Simulation summary

[DFT-PBE] (010)-oriented Sn2Zr surface (Fddd), slab thickness = 12.1 Å: mean density of states in a window of roughly ±0.2 eV centred on E_F = 0.562 states/eV per atom
[optB88-vdW] Zn2Mg2S3Se (P3m1) (remark: doubtful: it includes the strain energy of another functional's geometry): E_form = -1.22 eV per atom
[DFT-PBEsol] ε-Ag3Sn (Pmmn), (100) surface, 7.1 Å film: surface energy γ = 0.79 J/m2
[DFT (r2SCAN)] lanarkite (Pb2SO5), substitutional indium on the lead site (InPb) (5-fold site), 25% In-doped: total spin moment m_s of the cell = 1 Bohr magnetons, highest spin moment of any atom = 0.445 Bohr magnetons
[HSE06@PBE] Si2CN4 (Aea2), (100) surface, 13.8 Å film: calculated E_gap = 5.14 eV
[PET-MAD-S 1.6 (machine-learned potential)] (100)-oriented MoNb2N3 surface (Cmcm), slab thickness = 8.8 Å: surface energy γ = 2.31 J/m2
[rev-vdW-DF2] alpha-PbO, 2D form, N = 2 layers: electron affinity (EA) = 2.48 eV
[DFT-PBEsol] VPt3 (Pm-3m), (111) surface, 6.7 Å film: surface energy γ = 2.06 J/m2
[DFT (LDA)] ordered Rb0.5K0.5Cl (P4/mmm): length of lattice vector a = 4.420 angstrom, unit cell dimension c = 6.250 angstrom
[DFT-PBE] Al2SbP (P-4m2), neutral Al-on-Sb antisite, 32-atom cell (remark: doubtful: the moment doesn't fit the electron count, so bands are partly filled on this k-mesh): total spin moment m_s of the cell = 1.554 Bohr magnetons, highest spin moment of any atom = 0.112 Bohr magnetons
[hybrid DFT (HSE06)] (11-20)-oriented ordered InAs0.4Sb0.6 surface (R3m), slab thickness = 9.0 Å: electron affinity (EA) = 3.74 eV
[DFT (r2SCAN)] Al2GaInN4 (P-42m), neutral missing gallium atom (VGa), 32-atom host supercell: calculated largest energy gap near the Fermi level = 1.194 eV, calculated E_LUMO − E_HOMO = 0.169 eV
[DFT-PBEsol] Fe2CoNi (I-4m2), (100) surface, 3.5 Å film: WF = 4.41 eV
[hybrid DFT (HSE06)] V2Ta2TeSe7, 2D form (remark: doubtful: this k-mesh is coarse for a metal): WF = 5.35 eV
[DFT-PBEsol] (100)-oriented Fe2BaPAs surface (I4mm), slab thickness = 3.8 Å (remark: doubtful): valence band maximum below the vacuum level = 4.38 eV
[DFT-PBEsol] (010)-oriented TaTiSi4 surface (Amm2), slab thickness = 7.1 Å: mean density of states in a window of roughly ±0.2 eV centred on E_F = 0.454 states/eV per atom